Calculations on thermal atomic layer deposition of Mo on Mo(110) using MoF₅, CH₃CH₂I and H₂, pulsed in that order (doses: 10 Pa for 2 s then 100 Pa for 10 s then 100 Pa for 10 s, with 5 s purges) with a mean-field microkinetic model on r2SCAN+rVV10//rev-vdW-DF2 (worse than guessing on published processes) (remark: this model missed its lab check; unlimited, CVD-like growth from an endless supply of gas; the outcome rests on a by-product's vapour pressure, which is very unsure) yield a net Mo GPC at 200 °C of 0.75 atoms/nm².